First-principles data

* ordered Mg0.25Zn0.75O in #26, P at the O position (site 3 of 4), site fraction 1/16: LDA (remark: doubtful) total spin moment ms of the cell 0.119 Bohr magnetons, largest atomic spin magnetic moment 0.067 Bohr magnetons
* SrNi2F6 in #162, Cu at the Ni position, site fraction 1/6: PBEsol total spin moment ms of the cell 11 Bohr magnetons, largest atomic spin magnetic moment 1.701 Bohr magnetons
* Zn7S4Te3 in #160, neutral interstitial Cu, 42 atoms/cell: PBEsol (remark: doubtful) total spin moment ms of the cell 0.434 Bohr magnetons, largest atomic spin magnetic moment 0.064 Bohr magnetons
* rock-salt cadmium monosulfide, Cr at the Cd position, site fraction 1/27: BLYP (remark: doubtful: the moment doesn't fit the electron count, so bands are partly filled on this k-mesh) total spin moment ms of the cell 3.25 Bohr magnetons, largest atomic spin magnetic moment 3.277 Bohr magnetons
* pyrochlore-type indium pyrosilicate, Zn at the In position, site fraction 1/8: r2SCAN+rVV10 total spin moment ms of the cell 1 Bohr magnetons, largest atomic spin magnetic moment 0.099 Bohr magnetons
* Hf2TiSiO8 in #35, neutral vacancy on the O sublattice (site 3 of 4), 24 atoms/cell: r2SCAN total spin moment ms of the cell 2 Bohr magnetons, largest atomic spin magnetic moment 0.819 Bohr magnetons
* Ge2N2O in #8, Cd at the Ge position, site fraction 1/12: r2SCAN+D3(BJ)-ATM total spin moment ms of the cell 2 Bohr magnetons, largest atomic spin magnetic moment 0.673 Bohr magnetons
* BSF in #38, Cl at the S position, site fraction 1/8: rVV10 (remark: doubtful: the moment doesn't fit the electron count, so bands are partly filled on this k-mesh) total spin moment ms of the cell 0.558 Bohr magnetons, largest atomic spin magnetic moment 0.041 Bohr magnetons